First-principles data

Formula & Space group & Case & Functional & E_vac − E_CBM [eV] \\
\hline
KInSbH & R3m, rhombohedral & (11-20) surface plane, slab thickness = 11.3 Å & HISS & 2.5 \\